{"compound": "ZnCd₃STe₃", "space_group": "No. 8", "method": "PBEsol", "longitudinal wave velocity of the polycrystalline aggregate [km s⁻¹]": 3.522, "polycrystalline transverse sound velocity [km s⁻¹]": 1.730, "Debye temperature (elastic) [K]": 186.3}
{"compound": "TaNb4W", "space_group": "C2/m", "method": "PBEsol", "longitudinal wave velocity of the polycrystalline aggregate [km s⁻¹]": 4.705, "polycrystalline transverse sound velocity [km s⁻¹]": 1.926, "Debye temperature (elastic) [K]": 251.7}
{"compound": "SrMgGaAl2", "space_group": "Imm2", "method": "PBEsol", "longitudinal wave velocity of the polycrystalline aggregate [km s⁻¹]": 5.513, "polycrystalline transverse sound velocity [km s⁻¹]": 3.401, "Debye temperature (elastic) [K]": 396.5}
{"compound": "VMo₂N₃", "space_group": "No. 155", "method": "LDA", "longitudinal wave velocity of the polycrystalline aggregate [km s⁻¹]": 9.126, "polycrystalline transverse sound velocity [km s⁻¹]": 5.276, "Debye temperature (elastic) [K]": 831.2}
{"compound": "CoSnSi", "space_group": "No. 11", "method": "PBEsol", "longitudinal wave velocity of the polycrystalline aggregate [km s⁻¹]": 5.031, "polycrystalline transverse sound velocity [km s⁻¹]": 2.515, "Debye temperature (elastic) [K]": 337.0}
{"compound": "HfZrMn₂Fe₂P₄", "space_group": "No. 21", "method": "HSE06", "longitudinal wave velocity of the polycrystalline aggregate [km s⁻¹]": 7.259, "polycrystalline transverse sound velocity [km s⁻¹]": 4.213, "Debye temperature (elastic) [K]": 598.9}
{"compound": "In2GaAlSbAs3", "space_group": "P1", "method": "PET-OMat-S+D3(BJ) (machine-learned potential)", "longitudinal wave velocity of the polycrystalline aggregate [km s⁻¹]": 4.277, "polycrystalline transverse sound velocity [km s⁻¹]": 2.351, "Debye temperature (elastic) [K]": 260.2}
{"compound": "Nb₃Au", "space_group": "No. 223", "method": "PET-OMAD-S (machine-learned potential)", "longitudinal wave velocity of the polycrystalline aggregate [km s⁻¹]": 4.700, "polycrystalline transverse sound velocity [km s⁻¹]": 2.201, "Debye temperature (elastic) [K]": 285.2, "experimental value": "Debye temperature = 280 K (A15, calorimetric)"}
{"compound": "SnGe₂N₄", "space_group": "No. 74", "method": "PBEsol", "longitudinal wave velocity of the polycrystalline aggregate [km s⁻¹]": 7.536, "polycrystalline transverse sound velocity [km s⁻¹]": 4.486, "Debye temperature (elastic) [K]": 664.0}
{"compound": "Fe₂Mn₃Ni", "space_group": "No. 12", "method": "PBEsol", "remark": "not the ground state; doubtful", "longitudinal wave velocity of the polycrystalline aggregate [km s⁻¹]": 6.966, "polycrystalline transverse sound velocity [km s⁻¹]": 4.109, "Debye temperature (elastic) [K]": 622.9}
{"compound": "Ti₂W₂Co₂CuPt", "space_group": "No. 69", "method": "PBEsol", "longitudinal wave velocity of the polycrystalline aggregate [km s⁻¹]": 5.279, "polycrystalline transverse sound velocity [km s⁻¹]": 2.670, "Debye temperature (elastic) [K]": 374.9}
{"compound": "W₂NbMo", "space_group": "No. 2", "method": "PBEsol", "longitudinal wave velocity of the polycrystalline aggregate [km s⁻¹]": 5.539, "polycrystalline transverse sound velocity [km s⁻¹]": 2.942, "Debye temperature (elastic) [K]": 388.8}